With rev-vdW-DF2, we obtain for trigonal CdAl2GeO6 in P-3m1 (cell parameters taken from ZnAl2GeO6) a computed Eg of 0.00 eV.
With hybrid DFT (HSE06), we obtain for monoclinic SiMnSe4 in C2/m (cell parameters taken from TiMnSe4) a computed Eg of 0.00 eV.
With hybrid DFT (HSE06), we obtain for rhombohedral Ba2MnAl2O6 in R-3m a computed Eg of 1.51 eV.
Calculations on monoclinic Cd6SSe2Te3 in C2/m with DFT (PBEsol) yield a computed Eg of 0.00 eV.
Calculations on hexagonal europium(III) iodide in P6_3/m with DFT (PBEsol) yield a computed Eg of 0.00 eV.
With DFT (PBEsol), we obtain for rhombohedral InAl4P4As in R3m a computed Eg of 1.13 eV.
Calculations on cubic NaBaTiBiO6 in F-43m (under biaxial strain of -1% in the (001) plane) with BLYP yield a computed Eg of 0.88 eV.
With HSE06+D3(BJ), we obtain for monoclinic C12H8AgN5S3 in C2 (remark: doubtful) a computed Eg of 0.27 eV.
Calculations on Mg2HgZnSeTe3 in Pm with hybrid DFT (HSE06) yield a computed Eg of 1.70 eV.
Experiment gives unstrained Cu2ZnSnSe4 (kesterite, I-4) a band gap of 1.0 eV (approximate value). With B3PW91, we obtain for tetragonal CZTSe in I-42m (under +6.75% shear between [110] and [001]) (remark: doubtful: the step to a band edge, which was taken from another method's bands, may not hold here) a computed Eg of 0.74 eV.
With DFT (LDA), we obtain for Pt2NiAgCu8 in P2/m a computed Eg of 0.00 eV.
With DFT (PBEsol), we obtain for tetragonal PtPd3Fe4 in I4/mmm a computed Eg of 0.00 eV.
With DFT (LDA), we obtain for C6Al2Cl10N2S4 in P-1 (-2% uniaxial strain along [001]) a computed Eg of 0.82 eV.
Calculations on orthorhombic MgAg2SnTe4 in Fmm2 with DFT (r2SCAN) yield a computed Eg of 0.38 eV.
With hybrid DFT (HSE06), we obtain for MgHg2ZnTe4 in R3m (R3m order with 40% unlike pairs) a computed Eg of 0.93 eV.
Calculations on rhombohedral Pt2NiSi3 in R3m (under biaxial strain of -2% in the (11-20) plane) with hybrid DFT (HSE06) yield a computed Eg of 0.00 eV.
With hybrid DFT (HSE06), we obtain for In2GaAl2As5 in I-4m2 a computed Eg of 1.39 eV.
With HISS, we obtain for triclinic ZrTiTe6 in P-1 a computed Eg of 0.00 eV.
Calculations on rhombohedral Mg2ZrPbO6 in R3 (under biaxial strain of +1% in the (0001) plane) with DFT (PBEsol) yield a computed Eg of 2.22 eV.
With DFT (r2SCAN), we obtain for monoclinic ZnN6 in C2 a computed Eg of 3.87 eV.
Calculations on hexagonal tin ditelluride in P6_3mc (-1.5% axial strain in the [0001] direction) with HSE06+D3(BJ) yield a computed Eg of 0.00 eV.
Calculations on triclinic Cu2HgSnSe2Te2 in P1 with SOGGA yield a computed Eg of 0.00 eV.
With GW (G₀W₀@r2SCAN), we obtain for triclinic lithium tin trichloride in P1 a computed Eg of 4.98 eV.
Calculations on trigonal AuAgNi6In4 in P3m1 with DFT (r2SCAN) yield a computed Eg of 0.00 eV.
Calculations on tetragonal Sr2RuMnO6 in P4/mcc with mBEEF yield a computed Eg of 0.00 eV.
With vdW-DF3-opt2, we obtain for trigonal CdZn5Se4Te2 in P31m (+1.6% biaxial strain in (0001), no Poisson relaxation) a computed Eg of 0.63 eV.
With hybrid DFT (HSE06), we obtain for trigonal Hg5ZnSe5Te in P3 (under biaxial strain of +2% in the (0001) plane) a computed Eg of 0.17 eV.
Calculations on FeCoSi in P63/mmc (on the lattice of FeCoGa) with EV93 yield a computed Eg of 0.00 eV.
Calculations on TlMnBr3 in Pm-3m with EV93 yield a computed Eg of 2.59 eV.
Calculations on tetragonal Cu6SbVTe8 in P-4m2 with DFT (r2SCAN) yield a computed Eg of 0.00 eV.
With r2SCAN+D4, we obtain for monoclinic cesium uranyl chloride in C2/m (under biaxial strain of +0.75% in the (001) plane) a computed Eg of 2.57 eV.
With LAK, we obtain for TaPt6Sn in P4/mmm a computed Eg of 0.00 eV.